DFT results

We ran DFT-r2SCAN on SrNiRhSn2 in #129 and found that its mean atomic volume is 21.3 A^3/atom. When Zr2V4Co3N3 in #15 is calculated with DFT-r2SCAN, the V–N nearest-neighbor distance is 1.97 Å, the Zr–N nearest-neighbor distance is 2.28 Å and the Co–Co nearest-neighbor distance is 2.54 Å.